Simulation summary

Crystal & System & Functional & Remark & Result \\
\hline
adsorbate-free Cu(111) & surface Cu atom (bonded to 9 Cu, and to C of the adsorbate; 0.2 Å above the adsorbate-free surface's top heavy atom; one of 2 alike) beside intact adsorbed tricarbonyl(1,3-cyclohexadiene)ruthenium, coverage 1.14 per nm² & r2SCAN ΔSCF on r2SCAN+rVV10 geometries & its lab check passed, but had no case like this; partly dissociated, with a bond stretched by over 18%; at best metastable, as a reacted form is lower & binding energy of the Cu 2p3/2 photoemission line (zero at the Fermi level, calibrated using one measured line) 932.89 eV; Cu 2p3/2 chemical shift referenced to the substrate's own Cu 2p3/2 line 0.09 eV; initial-state contribution to the Cu 2p3/2 core-level shift relative to the substrate peak 0.13 eV; Cu 2p3/2 XPS shift due to final-state effects, measured from the substrate's own peak -0.04 eV \\
Cu2O(111) (clean surface) & surface Cu atom (bonded to H and 2 O; 0.6 Å below the adsorbate-free surface's top heavy atom) beside reacted SiH4 (split into SiH3 (on Cu and O) and H (on Cu)), coverage 0.81 per nm² & r2SCAN ΔSCF on r2SCAN+rVV10 geometries & its lab check passed, but had no case like this; another termination may be more stable; the surface is metastable, as it has a lower form; includes a rearrangement of the slab; its calibration, in a metal, may not carry over; other products may be lower; less sure for a transition metal in a compound & BE(Cu 2p3/2) relative to E_vac of the surface prior to adsorption (single-line experimental calibration) 937.54 eV \\